Simulation summary

The (11-20) face of Sc₂PBi (P6₃/mmc) (3.8 Å thick layer) was studied in PET-OMat-S (machine-learned potential), where its specific surface energy equals 0.77 J m⁻². The (010) face of BaCuBiSe₃ (P2₁/m) (6.2 Å thick layer) was studied in N12 (remark: doubtful: it includes the strain energy of another functional's geometry), where its specific surface energy equals 0.42 J m⁻². Within r2SCAN+rVV10, the (110) face of Hf₂TaIr (P4/mmm) (9.2 Å thick layer) is found to have a specific surface energy of 2.31 J m⁻². The (010) face of CaAs₂ (P2₁/m) (7.5 Å thick layer) was studied in BLYP+D3(BJ) (remark: doubtful: it includes the strain energy of another functional's geometry), where its specific surface energy equals 1.11 J m⁻².